| Formula | System | Theory | Remark | Result |
|---|---|---|---|---|
| otherwise clean Si(001)-2×1, with its top layer of Ge | reaction H* + H* → H2(g) (recombinative desorption) at neighbouring atoms of two dimers in one row (Ge-H and Ge-H), 2.36 nm² cell | transition-state theory on r2SCAN+rVV10 | this method missed its lab check on barriers; a state with two lone dangling bonds may have a lower, spin-polarized form | log10 kIS→TS (k in s⁻¹, IS = start of the path) at 400 °C 2.7; log10 kIS→TS (k in s⁻¹, IS = start of the path) at 600 °C 5.1; log10 kIS→TS (k in s⁻¹, IS = start of the path) at 800 °C 6.7; log10 kIS→TS (k in s⁻¹, IS = start of the path) at 1000 °C 7.7 |
| otherwise clean Si(001)-2×1 with in-plane strain ε∥ = −1.5% | reaction SiH2* → SiH* + H* (decomposition of an adsorbed fragment; the group's H moves to a surface Si atom that is bonded to its site) bridging neighbouring atoms of two dimers in one row (Si and Si), surface supercell of 2.29 nm² | transition-state theory on HSE06-D3(BJ)//r2SCAN+rVV10 | r2SCAN+rVV10 missed its lab check on barriers; a spin crossing wasn't calculated; a state with two lone dangling bonds may have a lower, spin-polarized form | log10[k(400 °C)/s⁻¹] 5.4; log10[k(600 °C)/s⁻¹] 7.2; log10[k(800 °C)/s⁻¹] 8.3; log10[k(1000 °C)/s⁻¹] 9.1 |
| α-cristobalite SiO2(101) terminated by 4.9 non-geminal single silanol groups per nm² | reaction O-SiMe3* + H2O → O-H* + SiMe3(OH) (inhibitor's displacement; following O-H* + SiMe3(NMe2) → O-SiMe3* + HNMe2; the grafted Si is bonded to one O of the surface), surface supercell of 1.63 nm² | transition-state theory on HSE06-D3(BJ)//r2SCAN+rVV10 | not checked against measurements | log10[k(300 °C)/s⁻¹], starting from the adsorbed state -3.8; log10[k(400 °C)/s⁻¹], starting from the adsorbed state -1.5 |
| β-Si3N4(0001), surface coverage 6.0 NH2 nm⁻² and 6.0 NH nm⁻² | reaction N-H* + BCl3 → N-BCl2* + HCl (first ligand exchange), surface supercell of 1.50 nm² | transition-state theory on HSE06-D3(BJ)//r2SCAN+rVV10 | r2SCAN+rVV10 missed its lab check on barriers; the saddle may be that of another motion | log10[k(100 °C)/s⁻¹], starting from the adsorbed state 0.6; log10[k(200 °C)/s⁻¹], starting from the adsorbed state 3.2; log10[k(300 °C)/s⁻¹], starting from the adsorbed state 5.0; log10[k(400 °C)/s⁻¹], starting from the adsorbed state 6.2 |
| Ge(111) with a single hydrogen atom chemisorbed on each first-layer germanium atom | etch step (*Ge)3GeH + HF(g) + H2O(g) → (*Ge)3GeF + H2(g) + H2O(g) (HF replacing H, with H2O as the proton's relay), in-plane cell area of 1.25 nm² | transition-state theory on r2SCAN+rVV10 | this method missed its lab check on barriers | log base 10 of the per-second reaction rate constant of the adsorbed species at 25 °C -10.4; log base 10 of the per-second reaction rate constant of the adsorbed species at 250 °C -1.5; log base 10 of the per-second reaction rate constant of the adsorbed species at 600 °C 3.3 |